non-crystalline Ga-Zn oxide of metal composition Ga:Zn = 1:5, O atom (bonded to 4 Zn; 2.83 Å from the defect) at an O vacancy (charge +2; the missing O was bonded to 4 Zn; nearest metals Zn at 2.1 Å, Zn at 2.4 Å, Zn at 2.5 Å, Zn at 2.5 Å and Zn at 3.0 Å)
functional: r2SCAN
remark: such values missed their lab check; a learned potential made the glass
¹⁷O QCC (C_Q): 1.71 MHz
EFG tensor asymmetry: 0.49

bilayer of a-ZrO₂ on top of a-Al₂O₃, O atom (bonded to 3 Zr at 2.12 to 2.26 Å; 4.5 Å from the defect's centre; 3.6 Å into the amorphous ZrO2 from the other interface) at an O vacancy (charge +2; 4.1 Å into the amorphous ZrO2 from the interface) in a stack
functional: r2SCAN ΔSCF on HSE06 geometries
remark: atoms' shifts narrowly missed their lab check; one small model of the interface; includes a wider rearrangement of the stack
ΔE_B(O 1s) relative to the same atom in the defect-free system: 0.35 eV

bilayer of a-SiO₂ on top of a-InGaZnO₄, In atom (bonded to 5 O at 2.04 to 2.35 Å; 2.5 Å from the defect's centre; 4.5 Å into the amorphous InGaZnO4 from the interface) at C on O's site with added H (charge +5; 5.2 Å into the amorphous InGaZnO4 from the interface) in a stack
functional: PBEsol ΔSCF on HSE06 geometries
remark: atoms' shifts narrowly missed their lab check; one small model of the interface; includes a wider rearrangement of the stack; an unsure alignment; atoms move off their sites
ΔE_B(In 3d) relative to the same atom in the defect-free system: 0.67 eV
In 3d initial-state shift referenced to the same atom without the defect: 0.80 eV
final-state contribution to the In 3d core-level shift relative to the same atom without the defect: -0.13 eV

bare zinc-blende ZnS(110), surface S atom (bonded to 3 Zn, and to Hf of the adsorbate; 0.1 Å below the adsorbate-free surface's top heavy atom; one of 2 alike) beside intact adsorbed HfCl4, surface concentration Γ = 0.82 nm⁻²
functional: r2SCAN ΔSCF on r2SCAN+rVV10 geometries
remark: its lab check passed, but had no case like this
BE(S 2p3/2) relative to E_vac of the surface prior to adsorption (single-line experimental calibration): 167.16 eV
E_B(S 2p3/2) − E_B(substrate S 2p3/2): 0.08 eV
initial-state contribution to the S 2p3/2 core-level shift relative to the substrate peak: -0.06 eV
S 2p3/2 final-state shift vs. the substrate line: 0.14 eV

V2AlC [P63/mmc], (0001) surface, MAX-phase structure, 26.2 Å slab, relaxed in the 1×1 cell, cut between atomic planes 2.15 Å apart, with V outermost on one side and Al on the other, on the side cut with V outermost, for the C atom 1.06 Å below the outermost atom
functional: r2SCAN
remark: r2SCAN probably overstates the clean faces' magnetism
outward relaxation relative to the bulk-terminated position: 0.02 Å
magnitude of the lateral shift from the unrelaxed bulk position: 0.00 Å
Bader effective charge Q: -1.82 e
shortest carbon-vanadium distance: 1.974 Å
site-resolved magnetic moment: 0.03 Bohr magnetons

anatase (TiO₂), Mn_Ti center, spin state with total moment 2 μB for defect charge +1 and 3 μB for defect charge 0
functional: HSE06
remark: the same atoms are lower as another defect; the spin is unsure; may be a broken-symmetry spin state
total mass-weighted distortion ΔQ (+1/0): 2.37 amu^½ Å
ΔR_max between charge states +1 and 0: 0.24 Å

gaseous SbCl2(NEtMe), name: dichloro(ethylmethylamido)antimony
functional: binary-encounter-Bethe (BEB) theory on G0W0 levels//ωB97X-D3(BJ)
remark: this method missed its lab check
total electron ionization (EI) cross-section maximum: 22.6 Å²

bixbyite Y₂O₃, Vac_Y–N_O, C1-symmetric defect with net charge 0
functional: HSE06 at r2SCAN's lattice
N-O bond distance at the defect site: 1.248 Å

oxygen vacancy with 2 incorporated hydrogen atoms near the interface of amorphous ZrO₂ on amorphous SiO₂, a-ZrO₂ side of interface 1, d = 0.3 Å
functional: TASK
remark: one site in one model; shallow levels aren't counted; the passivant doesn't stay bonded at the defect; a nearby site is lower; a lower state of another sort isn't counted
energetically favored charge state with the Fermi level at the top of the valence band of amorphous ZrO₂: 4 e
most stable charge state when E_F lies at the CBM of a-ZrO₂: -2 e

3C-SiC, B_C–B_C, 3C polytype, charge -1, spin 1/2, about C2v symmetry, nucleus: C with 4 Si at 1.88 to 1.89 Å, 6.19 Å from the atom with the most spin, mean of 2 alike
functional: HSE06
isotropic HFCC for ¹³C: 2.07 MHz
¹³C anisotropic hyperfine parameter b (A∥ = a + 2b): 1.24 MHz
site spin magnetisation (Voronoi-cell integration): 0.010 electrons
N_p↑ − N_p↓ in the atom's PAW sphere: 0.006 electrons

an O vacancy near the interface of SiO2 on GaN(1-100), 0.7 Å into the amorphous SiO2 from interface 1, at a site bonded to 1 Ga + 1 Si
functional: TASK
remark: one site in one model; the same calculation in HSE06 missed its lab check
U_eff (q = +1): 0.95 eV

splitting of surface-bound N₂O into surface-bound NO and N on the molybdenum (110) surface already carrying 2.3 ethylcyclopentadienyl ligands per square nanometer, lateral cell area: 1.75 nm²
functional: r2SCAN+rVV10//rev-vdW-DF2
remark: the same calculation in rev-vdW-DF2 missed its lab check on clean surfaces' barriers; an adsorbed state may be short-lived; it may split as it lands
intrinsic activation energy of the surface step, from the adsorbed reactant: 0.60 eV

α-cristobalite SiO₂(101) surface with 4.9 single silanol groups per nm², C atom (in C2H6O2Sb; bonded to 3 H and C) of the adsorbed product of the step O-Sb(OEt)2* + H2O → O-Sb(OH)(OEt)* + EtOH (earlier: Sb(OEt)3 binds at O-H and loses OEt as EtOH), surface concentration Γ = 0.61 nm⁻²
functional: r2SCAN on r2SCAN+rVV10 geometries
remark: the product may have lower forms
Bader atomic charge q(C) in the electronic ground state: -0.03 e

NH₂/NH-terminated β-Si₃N₄(10-10) with 4.5 NH₂ nm⁻² and 4.5 NH nm⁻², Cl atom (bonded to Si; one of 2 alike) of intact adsorbed SiH2Cl2, surface concentration Γ = 0.76 nm⁻²
functional: HSE06 ΔSCF on r2SCAN+rVV10 geometries
remark: its lab check passed, but had no case like this
BE(Cl 2p3/2) relative to E_vac of the surface prior to adsorption (single-line experimental calibration): 202.15 eV

Co(CH₃N(CH₂)CH₂CH₂N(CH₃)CH₃)Cl₂* → CoCl₂* + CH₃N(CH₂)CH₂CH₂N(CH₃)CH₃* on CoSi₂(110) (mixed Co/Si termination)
functional: harmonic transition-state theory on optB88-vdW//rev-vdW-DF2
remark: the same calculation in rev-vdW-DF2 missed its lab check on barriers
log₁₀ of the forward rate constant k_f (s⁻¹) at 200 °C: 11.3
log₁₀ of the forward rate constant k_f (s⁻¹) at 300 °C: 11.9
log₁₀ of the forward rate constant k_f (s⁻¹) at 400 °C: 12.4
log10 of the backward rate constant in site⁻¹ s⁻¹ at 300 °C and unit coverages: 11.7

hexagonal GaN, Ce_Ga center, q = +1, defect density 1×10²⁰ cm⁻³, without phonon-carrier scattering
functional: HSE06 (partly with r2SCAN force constants) + T-matrix and Boltzmann transport
remark: the same calculation in r2SCAN missed its lab check on dopants that give free carriers; the defect's scattering is probably a little low
avg. phonon-defect scattering rate (ΔIFC only, f = 1 THz): 0.32 ns⁻¹
avg. phonon-defect scattering rate (ΔIFC only, f = 1.5 THz): 1.9 ns⁻¹
avg. phonon-defect scattering rate (ΔIFC only, f = 2 THz): 7.8 ns⁻¹
avg. phonon-defect scattering rate (ΔIFC only, f = 3 THz): 140 ns⁻¹
avg. phonon-defect scattering rate (ΔIFC only, f = 4 THz): 86 ns⁻¹
avg. phonon-defect scattering rate (ΔIFC only, f = 6 THz): 38 ns⁻¹